First-principles data

Task: estimate the r2SCAN+rVV10 result for the reaction O-SiH(NMe2)2* + O3 → O-Si(NMe2)2(OOOH)* (oxidant's insertion; following O-H* + SiH(NMe2)3 → O-SiH(NMe2)2* + HNMe2; the grafted Si is bonded to one O of the surface) on hydroxylated α-cristobalite SiO2(101) with 4.9 single silanols per nm² (lateral cell area of 1.63 nm²).
Answer: Bader charge of the reacting Si atom at the transition state 3.00 e and Bader charge of the reacting H atom at the transition state -0.28 e